Computed values

formula  symmetry  case  theory  remark  result
CaSi3  #139  Ti_Ca center (17-fold site), substitution level 1/16  AM05  doubtful: it includes the strain energy of another functional's geometry  energy of substitution 1.02 eV
Pt3Sn(10-10) slab  #194  9.8 Å slab  LDA  -  DOS within ~0.2 eV of E_F 0.879 states/eV per atom
AgAlSiTe2Se2  C2  -  HSE06  -  atomic volume 28.0 Å³ per atom
GeBi4Te7  #164  P_Bi center (site 2 of 2), substitution level 1/12  r2SCAN+rVV10  -  length of lattice vector a 4.334 angstrom; c lattice constant 24.29 angstrom; mean dopant–neighbour distance over the 6 closest atoms 2.988 angstrom; relative variation of the volume per atom -1.147 %
U3Au3Sn4  #220  V_Sn^{×} center, 40-atom cell, chemical potentials of the pure elements  PBEsol  not the ground state  E_form 2.34 eV
Sr6TeS4Se  #12  -  HSE06  -  density ρ 4.008 g/cm^3; average nearest-neighbour interatomic distance 3.013 angstrom; length of lattice vector a 7.596 angstrom; unit cell dimension b 13.14 angstrom; c lattice constant 7.592 angstrom; ∠(a, c) of the conventional cell 109.8 deg
RbCrF6(11-20) slab  #148  3.8 Å slab  rMS-RPBEl  -  magnetic moment per atom 0.12 Bohr magnetons per atom
hafnium monosulfide (HfS)  #109  (110) surface plane, 17.9 Å slab  HISS  -  computed lowest direct band-gap energy E_dir 0.569 eV